Computed values

(111) face of TiN with a full O adlayer, one-third H-capped, occupying the positions of the missing next N layer, surface O atom (bonded to 3 Ti, and to Si of the adsorbate; 0.1 Å above the adsorbate-free surface's top heavy atom) beside the adsorbed product of the step O-H* + SiH3(NiPr2) → O-SiH3* + HNiPr2, coverage 1.08 × 10¹⁴ cm⁻²
functional: r2SCAN+rVV10
remark: an idealized termination; the product may have lower forms
shortest O–Ti bond length: 2.15 Å
distance from O to its farthest bonded Ti neighbor: 2.16 Å
O–Si(ads) bond length: 1.68 Å